{"formula": "gaseous ZnMe(NHtBu)⁻", "case": "doublet, anion of: (tert-butylamido)(methyl)zinc", "xc": "ωB97X-D3(BJ)", "remark": "the ion is at best metastable", "Zn(center)–C(ligand) distance [Å]": 2.014, "r(Zn-N) [Å]": 1.915, "θ_C-Zn-N [degrees]": 135}
{"formula": "hydroxylated monoclinic ZrO2(-111), with 4.5 bridging OH per nm²", "case": "surface Zr atom (bonded to 6 O, and to O of the adsorbate; 1.8 Å below the adsorbate-free surface's top heavy atom) beside the adsorbed product of the step OH* + MeSO3H → O3SMe* + H2O, coverage 0.75 per nm²", "xc": "r²SCAN+rVV10", "remark": "the product may have lower forms", "shortest Zr-O bond distance [Å]": 2.06, "Zr-O bond length (max) [Å]": 2.22, "bond length between surface Zr and adsorbate O [Å]": 2.30}
{"formula": "polar orthorhombic (Pca21) HfO2 with Sb on 18.8% of the cation sites and compensating vacancies on 4.69% of the O sites", "case": "stress-free, one quasi-random Hf26Sb6O61 cell, lowest unconstrained path found for polarization reversal in 32 formula units", "xc": "r²SCAN+rVV10", "remark": "not checked against measurements", "activation barrier for ferroelectric switching [meV per formula unit]": 48.9}
{"formula": "the reaction SiHF3* → SiHF2* + F* on Rh(211)", "xc": "harmonic transition-state theory on RPBE//rev-vdW-DF2", "remark": "it probably has a faster way to split; DFT didn't follow the whole path", "log10 k_b (s⁻¹ per site, unit coverages) at 300 °C": 8.4, "log10 of the reactive sticking coefficient at 300 °C": -12.1}